Computed values

| compound | space group | system | functional | remark | result |
|---|---|---|---|---|---|
| Zr3Cu4SiGe | P-6 | - | AM05 | doubtful: it includes the strain energy of another functional's geometry | formation energy per atom -0.6 eV atom⁻¹ |
| TiNbSb | P4/nmm | - | RPA@r²SCAN | - | formation energy per atom -0.4 eV atom⁻¹ |
| RbMgAuTe2 | I-4m2 | - | TM | - | calculated E_g 1.1 eV |
| Hf4ZrSe8Te2 | P3m1 | - | HSE06 | doubtful: it includes the strain energy of another functional's geometry | formation energy per atom -1.4 eV atom⁻¹ |
| C4Cl3CoO4Si | R3 | uniaxial strain ε = -1.5% along [11-20] | rVV10 | - | m_e* 3.50 m_0 |
| MoW6 | C2/m | - | r2SCAN | - | calculated E_g 0.0 eV |
| Cr3Fe5 | Cmmm | +2% biaxial strain in the (001) plane | MEAM (force field) | - | E_strained − E_unstrained 2.819 meV atom⁻¹; mean biaxial stress (tension positive) 1.641 GPa |
| Pb3As2O8 | C2/m | cell parameters taken from Pb3P2O8 | HSE06 | - | calculated min. direct gap 4.616 eV |